Zn on In's site near the interface of amorphous HfO2 on amorphous In2O3, 3.1 Å into the amorphous In2O3 from interface 1 by HSE06 (remark: one site in one model; shallow levels aren't counted; includes a wider rearrangement of the stack) => energetically favored charge state with the Fermi level at the top of the valence band of amorphous In₂O₃ 2 e, defect charge state with the Fermi level at the conduction band edge of amorphous In₂O₃ -1 e